Within r2SCAN+U, cubic Tb2V2O7 (space group Fd-3m) is found to have a ρ_calc of 7.00 g/cm³ and an E_compound − E_competing phases of 52 meV atom⁻¹.

orthorhombic Pr2Tb3Ga4 (space group Pnma) was studied in r2SCAN+rVV10, where its ρ_calc equals 7.39 g/cm³, its E_compound − E_competing phases equals -11 meV atom⁻¹ and its DOS at EF equals 0.85 per eV per atom.

Within r2SCAN+rVV10, tetragonal HfPd15Sn4 (space group P4/mmm) is found to have a ρ_calc of 11.85 g/cm³, an E_compound − E_competing phases of -1 meV atom⁻¹, an atomization energy per atom of 4.97 eV/atom and a DOS at EF of 0.17 per eV per atom.

hexagonal AgCuGa2O4 (space group P-6m2) was studied in r2SCAN, where its ρ_calc equals 6.78 g/cm³, its E_compound − E_competing phases equals 29 meV atom⁻¹ and its atomization energy per atom equals 4.41 eV/atom.

monoclinic ordered ZnSnAs0.5P1.5 (space group C2) was studied in r2SCAN, where its ρ_calc equals 4.79 g/cm³, its E_compound − E_competing phases equals 3 meV atom⁻¹ and its atomization energy per atom equals 3.08 eV/atom.

triclinic BiCuW2O8 (space group P-1) was studied in r2SCAN+rVV10, where its ρ_calc equals 8.14 g/cm³, its E_compound − E_competing phases equals 33 meV atom⁻¹ and its atomization energy per atom equals 5.77 eV/atom.

tetragonal Rh2TeO6 (space group P4_2/mnm) was studied in r2SCAN, where its ρ_calc equals 7.27 g/cm³, its E_compound − E_competing phases equals 4 meV atom⁻¹ and its atomization energy per atom equals 4.34 eV/atom.

monoclinic Ho2Sc3Se6 (space group C2/m) was studied in r2SCAN+rVV10, where its ρ_calc equals 6.18 g/cm³, its E_compound − E_competing phases equals 1 meV atom⁻¹ and its DOS at EF equals 0.44 per eV per atom.

Within r2SCAN, Sr3Mg2In (space group P-3m1) is found to have a ρ_calc of 3.35 g/cm³, an E_compound − E_competing phases of 48 meV atom⁻¹, an atomization energy per atom of 2.10 eV/atom and a DOS at EF of 0.65 per eV per atom.

orthorhombic YMg3Ga2 (space group Immm) was studied in r2SCAN, where its ρ_calc equals 3.84 g/cm³, its E_compound − E_competing phases equals 41 meV atom⁻¹, its atomization energy per atom equals 2.83 eV/atom and its DOS at EF equals 0.38 per eV per atom.

hexagonal BaTaSe3 (space group P6_3/mmc) was studied in r2SCAN+rVV10, where its ρ_calc equals 7.06 g/cm³, its E_compound − E_competing phases equals -8 meV atom⁻¹, its atomization energy per atom equals 5.27 eV/atom and its DOS at EF equals 0.25 per eV per atom.

rhombohedral Y3Rh4Hg (space group R-3m) was studied in PBEsol, where its ρ_calc equals 9.94 g/cm³, its E_compound − E_competing phases equals 45 meV atom⁻¹ and its DOS at EF equals 0.31 per eV per atom.